Calculated properties

Within r2SCAN meta-GGA, CdRa2SeO6 [Fm-3m, No. 225] is found to have a ΔEf of -1.81 eV/atom.
Au3Cr [Pm-3m, No. 221] was studied in r2SCAN meta-GGA, where its magnetic moment per atom equals 1.16 μ_B/atom.
Within r2SCAN meta-GGA, AlSbF6 [C2/m, No. 12] is found to have a static dielectric constant ε0 of 10.7.
In3P2As [Pmn21, No. 31] was studied in DFT-LDA, where its ΔEf equals -0.22 eV/atom.
Within HSE03, Mn2LaGe2N [Cmmm, No. 65] is found to have an electronic DOS in a window of about ±0.4 eV centered on the Fermi energy of 0.419 states/eV per atom and a maximum site-projected spin moment of 3.775 μ_B.
Within HSE06 hybrid DFT, Zn2HgCdTe4 [Cm, No. 8] (uniaxial [100] strain of -1%) is found to have a volume of 31.9 A^3/atom.
Within r²SCAN+rVV10, TlMoOCl4 [C2, No. 5] ((100) in-plane biaxial strain of +0.75%) is found to have a volume of 23.7 A^3/atom.
Bi4SnO7 [P-3m1, No. 164] was studied in rVV10, where its lowest optical phonon frequency at Γ (imaginary shown as negative) equals -140.6 cm⁻¹.